Calculated properties

## Au_3 on β-Si3N4(10-10) (4.5 NH2 nm⁻² and 4.5 NH nm⁻²), energetically best mounded or standing shape
r²SCAN+rVV10 results
shortest Au-Au distance in the cluster: 2.54 Å
shortest distance to a surface N atom: 2.19 Å
qB(cluster): -0.36 e
Hirshfeld net spin population N↑ − N↓ of the cluster: 0.7 Bohr magnetons
E_adh, frozen free-cluster reference (positive = bound): 2.89 eV